DFT results

Calculations on Ir$_{4}$Sr$_{7}$O$_{19}$ (No. 2) with DFT (r2SCAN) yield a computed band gap of 0.77 eV.
With r²SCAN with HSE06 band edges, we obtain for interstitial Li in Li8PbO6 (R-3) (remark: further charges may be stable) a unpaired electrons (charge +1) of 0.00 and a unpaired electrons (charge 0) of 1.
With DFT (r2SCAN), we obtain for a (1 0 0)-oriented surface of InLaO (No. 129) (outermost layer half a layer of InLaO, subsurface InLaO) a tensile surface stress averaged over directions of -0.5 N/m.
Calculations on a (1 0 0)-oriented surface of cotunnite-type PbBr$_{2}$ (No. 62) (outermost layer Br, subsurface Br and Pb, from the bulk band edges) with r²SCAN+rVV10 yield an electron affinity of 3.82 eV.